Co-Ni-Zn compound CoNi2Zn (I4/mmm, no. 139), substitutional Pt on the Co site, substitution level 1/8 / N12 (remark: doubtful: it includes the strain energy of another functional's geometry) / substitution energy -0.59 eV
FeBi2O6 (iron bismuth oxide) (P4_2/mnm, no. 136), substitutional Si on the Bi site, substitution level 1/8 / GAM / density of states within about 0.4 eV of the Fermi level 0.176 states/eV per atom / spin polarisation near the Fermi level -17.99 % / net spin moment of the cell 16.27 μB / largest spin moment on one atom 3.924 μB
Nb2CN (P3m1, no. 156) / HISS / density of states within about 0.4 eV of the Fermi level 0.315 states/eV per atom
Mg-Au-Zn compound Mg4AuZn3 (R-3m, no. 166), (10-10) surface plane, film thickness 5.3 Å / r2SCAN / surface energy 0.80 J/m²
B5P2AsSb2 (R3m, no. 160), (11-20) surface plane, film thickness 3.4 Å / r2SCAN / surface energy 0.89 J/m²
beta-diniobium carbide (P-31m, no. 162), substitutional La on the Nb site, substitution level 1/18 / HSE06 / density of states within about 0.4 eV of the Fermi level 0.414 states/eV per atom
Ca2Cu2PAs (P-6m2, no. 187), neutral P vacancy, vs. pure elements, 24 atoms/cell / PET-MAD-S 1.6 (machine-learned potential) / formation energy 4.08 eV
Ti-Ta-Nb-Ru compound TiTaNbRu3 (P4mm, no. 99), (110) surface plane, film thickness 4.3 Å / HSE06 (remark: doubtful: it includes the strain energy of another functional's geometry) / surface energy 2.49 J/m²